DFT results

m-HfO₂, vacant Hf site (VHf), charge +1, spin 1/2, about C1 symmetry, nucleus: Hf with 7 O at 2.02 to 2.24 Å, 4.22 Å from the atom with the most spin / DD-PBE0 on HSE06 geometries (remark: a lower, rearranged state exists; the state is in doubt; the isotropic part lacks core polarization) / ¹⁷⁷Hf isotropic hyperfine parameter a_iso 32.6 MHz / dipolar ¹⁷⁷Hf hyperfine coupling constant T (A∥ = a_iso + 2T) 4.99 MHz